First-principles data

Compound; System; Theory; Remark; qB(reacting Ru, TS) from Bader charge analysis [e]; qB(reacting C, TS) from Bader charge analysis [e]; qB(reacting H, TS) from Bader charge analysis [e]
clean (0001) facet of Ru; "reaction CoCp2 → C10H9Co* + H* (by C-H scission; CoCp2 = bis(cyclopentadienyl)cobalt) at a full inhibitor layer of butanethiol (bound by BuSH → C4H9S* + ½ H2; 5.7 per nm²), less one molecule per cell,, 1.57 nm² of surface per supercell"; r2SCAN+rVV10; the inhibitors move aside, over an unknown barrier; 0.09; -0.26; -0.03